Crystal  Case  Functional  Remark  Result
atomic H on CO-precovered Mo(110) (10.7 CO/nm²)  simulation cell of 1.12 nm² in the surface plane  optB88-vdW//rev-vdW-DF2  the same calculation in rev-vdW-DF2 missed its lab check on clean surfaces  formation energy with H<sub>2</sub>(g) as the reference state -0.44 eV; ΔΔE_ads vs. clean surface (positive = weaker binding) 0.23 eV
non-crystalline In-Ga oxide of metal composition In:Ga = 1:1  O atom (bonded to 3 In at 2.07 to 2.16 Å), non-defective cell, melt-quench realization 8  LAK on r2SCAN geometries  such values missed their lab check; a learned potential made the glass; the sign means little, as η is near 1  ¹⁷O quadrupolar coupling constant C_Q -2.73 MHz